* adsorbate-free Ru(0001), surface Ru atom (bonded to H and 9 Ru; level with the adsorbate-free surface's top heavy atom; one of 4 alike) beside the adsorbed product of the step Ru(dmbd)(CO)3 → C9H9O3Ru* + H* (Ru(dmbd)(CO)3 dissociates at a C-H bond of one of the diene's methyls; dmbd = 2,3-dimethylbutadiene), adsorbed at a surface density of 0.99 × 10¹⁴ per cm²: PBEsol ΔSCF on r2SCAN+rVV10 geometries (remark: its lab check passed, but had no case like this; the product may have lower forms) BE(Ru 3d5/2) relative to the Fermi edge with single-line experimental calibration 279.66 eV, ruthenium 3d5/2 core-electron binding energy shift (ΔCEBE) from the same level in the substrate -0.33 eV